Ge2 O8 Si1 Sn1 (P2/m, no. 10) by DFT-PBEsol (remark: doubtful: the cell and its end members may not have kept one structure) => enthalpy of mixing ΔH_mix from the P2/m end members Ge₃SiO₈ and Sn₃SiO₈ 30.51 meV/atom